DFT results

Crystal	Case	Theory	Remark	Stable charge state across the a-HfO₂ band gap [e]
Y on Hf's site near the interface of amorphous HfO2 on amorphous SiO2	0.1 Å into the amorphous HfO2 from interface 2, at a site bonded to 7 O	TASK	one site in one model; shallow levels aren't counted	-1